Calculated properties

* Ge3 Ti3 V2 [P63/mcm]: PBEsol crystal density 6.54 g/cc, E_hull (compound itself excluded from the hull) -20 meV atom⁻¹, DOS at the Fermi level 0.81 per eV per atom
* Ca1 Cd2 O4 Sr1 [Cmmm]: r2SCAN crystal density 6.11 g/cc, E_hull (compound itself excluded from the hull) 29 meV atom⁻¹, E_coh per atom 4.32 eV per atom
* Mg2 O7 Ta2(11-1) surface [C2/m]: r2SCAN surface energy σ 1.02 J m⁻²
* monoclinic Nb12O29: r2SCAN (remark: the magnetic order is undecided) max. atomic moment 0.10 μB, magnetization 0.03 T, absolute value of the spin polarization at E_F 57 %, FM stabilisation energy against the most favourable competing order 7 meV per magnetic atom
* zinc-blende ZnTe: HSE06 N_v*K* (electrons, HSE06) 0.9, HSE06 electron effective mass along the lightest direction 0.12 m0, m_e* (HSE06, heaviest direction) 0.12 m0, minimum vertical separation between the two lowest conduction bands near the CBM (HSE06) 2.89 eV, assured electron Fermi-surface complexity factor N_v*K* at the HSE06 level 0.9, assured HSE06 electron DOS effective mass 0.12 m0
* wurtzite zinc monoxide [P63mc]: HSE06 calculated E_g^dir 2.51 eV, crystal density 5.66 g/cc, E_hull (compound itself excluded from the hull) -961 meV atom⁻¹ [measured: band gap 3.2 eV (bulk), density 5.606 g/cm³ (bulk)]
* Cd3 Mg2 S4 Te1 [I-4m2]: r2SCAN+rVV10 atomic volume 25.6 Å³/atom
* Cd2SiS4 [I-42m]: PBEsol, with HSE06's band energies n-type weighted mobility μ_n(m_d*/m_0)^(3/2) 21 cm2/V·s, hole weighted mobility μ_w (mobility × DOS mass^(3/2)) 39 cm2/V·s, ab-plane hole mobility μ_h for tetragonal, trigonal or hexagonal symmetry 21 cm2/V·s, electron mobility along the c axis of a tetragonal, trigonal or hexagonal crystal 150 cm2/V·s, μ_amb 42 cm2/V·s
* Ca1 Lu2 O4 [Pnma]: r2SCAN0 (remark: without LO-TO splitting) highest phonon wavenumber at q = 0 (without LO–TO splitting) 685 cm^-1
* monazite-type lanthanum orthoarsenate [P21/c]: Boltzmann equation in r2SCAN off-diagonal fraction κ_OD/κ_L at 300 K (BTE, r2SCAN) 13.82 %, max-to-min anisotropy ratio of the phonon thermal conductivity at 300 K from r²SCAN BTE calculations 1.30, lowest principal lattice thermal conductivity at 300 K from the phonon Boltzmann equation with r2SCAN force constants 2.39 W/m-K, mean relative phonon linewidth at 300 K (r2SCAN) 2.3 %, lattice thermal conductivity (κ_xx + κ_yy + κ_zz)/3 at 300 K in r2SCAN 2.67 W/m-K
* V1 W3 [Immm]: r2SCAN atomic volume 15.2 Å³/atom
* Ni1 Se7 Ta2(40-1) surface [C2/m], spin-restricted: r2SCAN+rVV10 surface energy σ 0.30 J m⁻²